{"compound": "Pt2CuAl", "space_group": "P4mm", "method": "PET-MAD-S 1.6 (machine-learned potential)", "E_f [eV/atom]": -0.50}
{"compound": "monoclinic ZnSiPSb", "space_group": "Cc, monoclinic", "system": "+1.5% biaxial (001) strain at constant perpendicular cell length", "method": "r2SCAN", "lowest optical-branch frequency at the BZ center (negative for an imaginary mode) [cm⁻¹]": 78.34}
{"compound": "rhombohedral SrMgNH", "space_group": "R3m, rhombohedral", "method": "PBEsol", "E_f [eV/atom]": -0.57}
{"compound": "ScZrCu2", "space_group": "P4mm", "method": "r2SCAN", "electronic DOS in a window of about ±0.2 eV centered on the Fermi energy [states/eV per atom]": 0.866, "average electron speed at the Fermi level [10⁵ m/s]": 2.821}